DFT results

r2SCAN+U predicts that YFeO4 in I41/amd has an in-plane (ab) electron effective mass of 2.2 m0 and an electron effective mass along c of 1.6 m0. r2SCAN+rVV10 gives Cs2LiScSb2 in Ibam an electron effective mass along c of 0.97 m0, an effective electron mass in the a direction of 1.4 m0 and a b-axis electron effective mass of 3.8 m0. r2SCAN+rVV10 gives C12H8N2O4Se in C2/c an effective mass of electrons at an angle of 4° to [101] of 1.6 m0, an effective mass of electrons at an angle of 21° to the crystallographic a axis of 18 m0 and a b-axis electron effective mass of 35 m0. r2SCAN+rVV10 predicts that Cs8CmO6 in P-1 has an effective mass of electrons at an angle of 21° to [1−1−1] of 4.4 m0, an effective mass of electrons at an angle of 15° to [101] of 13 m0 and an effective electron mass at 8° to the b* axis of 14 m0.